Task: estimate the B3LYP-D4/C-PCM with 12 explicit outer waters result for aqueous [Pt(C2O4)(OH)(H2O)]⁻ (square planar, singlet, ligand bound by 2 carboxyl O; ligand, in any protonation state: oxalate).
Answer: mean bond length from Pt to the ligand's carboxyl O 2.035 Å, mean bond length from Pt to hydroxide 2.015 Å, mean bond length from Pt to water 2.055 Å, number of hydrogen bonds donated to the outer waters 2 and number of hydrogen bonds accepted from the outer waters 8